[r²SCAN+U] orthorhombic Ba1 Fe1 Nd1 O4 in #62 (remark: 4f levels left out): theoretical Eg^dir = 2.47 eV
[r²SCAN+rVV10] K3Na(TeO3)2 in P-3: m*_DOS,e = 1.64 m0, DOS effective mass md* for holes = 8.14 m0, smallest splitting between the lowest and next conduction bands near the conduction band minimum = 1.05 eV, electron effective mass in the lightest direction = 0.97 m0, effective electron mass mn* in the direction of largest mass = 1.33 m0, splitting between the spin-up and spin-down conduction band minima = 0.00 eV
[r²SCAN+U] monoclinic FeAsO4·H2O in #15: D_calc = 3.74 g/cm3, decomposition energy (negative if stable) = 1 meV/atom
[r²SCAN+rVV10] rhombohedral C1 Th2 in #166: largest local moment = 0.04 μ_B, saturation magnetic polarisation Js = 0.03 T, magnitude of the spin polarisation of the Fermi-level density of states = 6 %
[DD-r²SCANH with spin-orbit coupling] trigonal B3 In2 O9 Tl1 in #165: theoretical Eg = 4.82 eV
[HSE06] monoclinic O6 S1 U1 in #14: theoretical Eg = 4.09 eV
[r²SCAN+U] monoclinic In1 Mn1 O6 Sm2 in #14 (remark: 4f moments left out; the magnetic order is undecided): largest local moment = 3.36 μ_B, saturation magnetic polarisation Js = 0.37 T, magnetic energy difference ΔE = E_other − EFM (lowest-energy other order) = 0.0 meV per magnetic atom
[r²SCAN+rVV10] monoclinic Ga2 S1 Te2 (010) surface in #9: ionization potential (IP) = 5.58 eV
[r2SCAN] monoclinic B2 Cs1 O5 Tl1 Zn1 in #14: volume = 16.4 Å³/atom
[r2SCAN] monoclinic In1 Na2 S4 Tl1 in #10: volume = 21.6 Å³/atom
[HSE06] orthorhombic Cu1 Hf1 In1 S4 in #74: theoretical Eg^dir = 1.26 eV
[r2SCAN] cubic Hf1 Sc1 Zn4 in #216: ΔHf = -0.31 eV/atom